At the r²SCAN level, BaCdS₂ (space group P3m1, #156) shows a magnetization M of 0.0 μ_B/atom.